- CeCmV2O8 (space group I-4m2): r2SCAN+U mean Bader effective charge QB of Ce 2.25 e, average QTAIM charge on Cm 2.24 e, mean Bader effective charge QB of V 2.28 e, mean Bader effective charge QB of O -1.13 e